Relaxed structures from a DFT study of the reaction Cl* + H* → HCl(g) (recombinative desorption) at two bonded surface atoms (In-Cl and P-H) on otherwise clean InP(110)

They can include metastable forms and reference structures, such as a clean host or a free molecule. Learned potentials proposed many of the starting structures, and made any amorphous part.

A slab (ClH13In30P30), relaxed in r2SCAN+rVV10 with the first 24 atoms held:
74
Lattice="12.4857 0 0 0 11.7716 0 0 0 25" pbc="T T F"
H 0 1.01 6
H 4.162 1.01 6
H 8.324 1.01 6
H 0 6.896 6
H 4.162 6.896 6
H 8.324 6.896 6
H 2.081 3.589 6.261
H 6.243 3.589 6.261
H 10.405 3.589 6.261
H 2.081 9.475 6.261
H 6.243 9.475 6.261
H 10.405 9.475 6.261
In 0 0 7.429
In 4.162 0 7.429
In 8.324 0 7.429
P 2.081 4.414 7.429
P 6.243 4.414 7.429
P 10.405 4.414 7.429
In 0 5.886 7.429
In 4.162 5.886 7.429
In 8.324 5.886 7.429
P 2.081 10.3 7.429
P 6.243 10.3 7.429
P 10.405 10.3 7.429
P 0.003 1.385 9.538
P 4.164 1.382 9.541
P 8.322 1.398 9.525
In 2.085 2.857 9.464
In 6.238 2.868 9.48
In 10.408 2.863 9.478
P 0.002 7.288 9.525
P 4.163 7.27 9.538
P 8.32 7.274 9.536
In 2.093 8.755 9.484
In 6.237 8.752 9.48
In 10.398 8.751 9.477
P 2.086 4.325 11.555
P 6.243 4.304 11.591
P 10.402 4.31 11.589
In 4.178 5.799 11.605
In 8.318 5.792 11.588
In 12.479 5.793 11.559
P 2.085 10.176 11.613
P 6.255 10.189 11.593
P 10.393 10.196 11.584
In 0.002 11.657 11.579
In 4.168 11.661 11.59
In 8.321 11.692 11.574
In 2.097 2.804 13.609
P 12.481 7.316 13.626
P 4.182 1.373 13.684
P 8.304 1.416 13.652
P 12.474 1.392 13.659
In 10.392 2.865 13.73
P 4.178 7.246 13.682
P 8.316 7.261 13.688
In 6.231 8.755 13.748
In 10.377 8.768 13.734
In 6.223 2.916 13.766
In 2.125 8.746 13.784
In 12.306 5.484 15.3
In 0.004 11.261 15.309
In 8.316 11.292 15.303
In 8.299 5.378 15.368
In 4.169 11.241 15.353
P 2.111 4.436 15.594
In 4.389 5.751 15.738
P 6.264 4.095 16.015
P 10.381 4.111 15.998
P 2.069 10.03 16.001
P 6.266 10.024 15.978
P 10.396 10.045 15.954
H 1.96 3.559 16.695
Cl 4.107 7.138 17.65
